Calculated properties

Crystal & Space group & Case & Theory & Remark & Result \\
\hline
HfNb2GeO8 & Cm & - & AM05 & doubtful & hole effective mass m$_h$* harmonically averaged over directions 2.525 m_e \\
InGaO3 & C2/m & at 16 GPa & DFT-r2SCAN & - & hole effective mass m$_h$* harmonically averaged over directions 1.958 m_e \\
OsGa3 & P42/mnm & - & vdW-DF-cx & - & hole effective mass m$_h$* harmonically averaged over directions 0.365 m_e \\
orthorhombic ordered Ba$_{0.5}$Ca$_{0.5}$TiO$_3$ & Imm2, #44 & - & TASK & - & hole effective mass m$_h$* harmonically averaged over directions 1.427 m_e \\
α-PbF$_2$ & Pnma, #62 & - & DFT-PBE & doubtful & hole effective mass m$_h$* harmonically averaged over directions 1.884 m_e \\
trigonal ordered W$_{0.5}$Mo$_{0.5}$Se$_2$ & P$\bar{3}$m1, #164 & P = 6 GPa & GFN1-xTB (tight binding) & - & hole effective mass m$_h$* harmonically averaged over directions 0.410 m_e \\
W4Se5Te3 & Cm & +2.4% biaxial strain in the (100) plane, other dimensions held & rev-vdW-DF2 & - & hole effective mass m$_h$* harmonically averaged over directions 0.828 m_e \\
cubic ZnSc$_2$O$_4$ & Fd$\bar{3}$m, #227 & - & DFT-PBEsol & - & hole effective mass m$_h$* harmonically averaged over directions 0.933 m_e; isotropic shear modulus μ (Hill approximation) 76.96 GPa; modulus of elasticity (Hill average) 199.3 GPa; stiffness matrix element C11 241.6 GPa; stiffness matrix element C12 122.1 GPa \\